{"formula": "[WO2(C2H4NO2)(C2H5NO2)(OH)] species in an aqueous medium", "case": "distorted octahedral, singlet, ligand bound by 1 amine N and 2 carboxyl O, protonated at amine N; ligand, in any protonation state: glycinate", "xc": "B3LYP-D4/C-PCM with no outer waters", "shortest tungsten–carboxyl oxygen bond length [Å]": 2.048, "length of the longest tungsten–carboxyl oxygen bond [Å]": 2.208, "distance from the W center to the coordinated amine nitrogen [Å]": 2.358, "shortest bond length from W to oxo [Å]": 1.739, "longest bond length from W to oxo [Å]": 1.745, "bond length R(W–OH) [Å]": 1.923}